1. cubic AlHfO6Sr2 [Fm-3m]: LDA density of states within about 0.2 eV of the Fermi energy 0.447 states/eV per atom
2. monoclinic As2BiSc6Se3 [C2/m]: r²SCAN atomic volume 22 Å3/atom
3. As4SiS8 [F-43m], at 2 GPa: HSE theoretical direct band gap 2.384 eV
4. LaZrAu2Ge2 [P-3m1]: SevenNet-0 (machine-learned potential) incompressibility 98 GPa
5. Sc3GeTe2 [P-3m1]: r²SCAN formation energy per atom -1.2 eV atom⁻¹
6. monoclinic Cd2ClI5Mn [Cm], uniaxial strain ∥ [100]: -3%: DSH largest local magnetic moment (spin contribution) 4.680 μB
7. trigonal In2Se [P-3m1], -1% isotropic strain within the (11-20) plane: HSEsol lowest optical phonon frequency at Γ (imaginary shown as negative) 84.78 cm-1
8. orthorhombic Ba6O3Se5Zr [Fmm2]: LDA reciprocal of the direction-averaged inverse hole effective mass 1.345 m₀
9. monoclinic Hg5PbSe2Te4 [Cm], pressure: 2 GPa: r²SCAN atomic volume 33 Å3/atom
10. tetragonal CoKO2 [P4/nmm], +2% isotropic strain within the (001) plane: HSE (remark: not the ground state) theoretical bandgap 2.9 eV
11. AlBN2 [Pmc21], -0.5% biaxial strain in the (001) plane: HSE theoretical bandgap 5.6 eV
12. tetragonal ordered MoGe0.5Si1.5 [P4/nmm]: PET-OMAD-S (machine-learned potential) (remark: without LO-TO splitting) highest optical phonon frequency at Γ 408 cm-1
13. tetragonal AuBaGaSn2 [I4mm]: PET-OMat-S (machine-learned potential) incompressibility 49 GPa
14. B1 MgSe, +3% isotropic strain within the (110) plane: M06-HF theoretical direct band gap 7.566 eV [observed: unstrained MgSe (zinc blende, F-43m): band gap 4.05 eV (300 K)]
15. cubic AlPd [P213], +2.25% [110]/[001] shear strain: MS-PBEl density of states within about 0.2 eV of the Fermi energy 0.259 states/eV per atom
16. LiZrRhPb [F-43m]: MS2 atomic volume 17 Å3/atom
17. tetragonal ordered HgS0.5Se0.5 [I-42d]: GGA-PBEsol atomic volume 27 Å3/atom
18. cubic LiRhSnTi [F-43m]: PET-OMAD-S+D3(BJ) (machine-learned potential) aggregate compressional wave velocity VP 5.370 km s⁻¹, S-wave velocity of the polycrystalline material 2.803 km s⁻¹, Debye temperature from elastic constants 383.0 K
19. tetragonal CuLi2 [I4/mmm], using the Ag2Cu cell parameters: GGA-PBEsol theoretical bandgap 0.0 eV
20. monoclinic Pd2PtSn4 [C2/m]: AM05 (remark: doubtful: it includes the strain energy of another functional's geometry) formation energy per atom -0.5 eV atom⁻¹
21. trigonal CuLuMgP2 [P3m1]: PET-MAD-S 1.6 (machine-learned potential) formation energy per atom -1.0 eV atom⁻¹
22. rhombohedral GeSbScSe4 [R3m]: r2SCAN+rVV10 lowest optical phonon frequency at Γ (imaginary shown as negative) 35.70 cm-1
23. orthorhombic AlB2N3 [Imm2]: HSE theoretical direct band gap 4.757 eV
24. rhombohedral AlInN4Sc2 [R3m]: GGA-PBEsol conduction-band effective mass 0.43 m₀